DFT results

HSE gives a (001)-cut slab of HfTi2VO8 (≈10-Å-thick layer with the outermost O substituted by S, indices in the ordered crystal's lattice basis) an electronic DOS in a window of about ±0.2 eV centered on the Fermi energy of 0.069 states/eV per atom, a spin polarisation of the electronic states near the Fermi level of 18.99 % and a maximum local spin moment of 1.535 μ_B.